According to DFT (r2SCAN), the (321) intermetallic Ta3W surface [Pm-3n] has a surface energy per unit area of 2.85 J/m^2.

According to DFT-PBEsol, the (010) surface plane of Ti4O (titanium oxide) [Cmce] has a surface energy per unit area of 2.33 J/m^2.

According to DFT (r2SCAN), the (210) Zn2Co3ReAsS7 surface [P-43m] (treated as non-magnetic) (remark: may be polar) has a surface energy per unit area of 1.08 J/m^2.

At the r2SCAN+U level, the (001) surface of Cu2NiCl6 [C2/m] shows a surface energy per unit area of 0.02 J/m^2.

According to DFT (r2SCAN), the (100) surface plane of Ta2RuSi (tantalum ruthenium silicide) [P42/n] has a surface energy per unit area of 2.30 J/m^2.

At the DFT (r2SCAN) level, the (010) CsMn4AsS3 surface [Cmcm] shows a surface energy per unit area of 0.06 J/m^2.

According to DFT (r2SCAN), the (114) tetragonal Heusler Rh2FeSb surface has a surface energy per unit area of 1.37 J/m^2.

According to DFT (r2SCAN), the (001) intermetallic Zr2Fe2In surface [Cmmm] has a surface energy per unit area of 1.78 J/m^2.

According to DFT (r2SCAN), the (011) surface of Ga2O3 [Immm] has a surface energy per unit area of 0.94 J/m^2.

At the r2SCAN+rVV10 level, the (001) surface plane of Co2SnBr6 (cobalt tin bromide) [I4mm] (remark: perhaps lowered by a distortion) shows a surface energy per unit area of 0.23 J/m^2.

At the DFT (r2SCAN) level, the (201) surface plane of Li2LaV2O6 (lithium lanthanum vanadium oxide) [P4/mmm] shows a surface energy per unit area of 1.12 J/m^2.

At the r2SCAN+rVV10 level, the (110) surface of CuN3 [I41/amd] shows a surface energy per unit area of 0.21 J/m^2.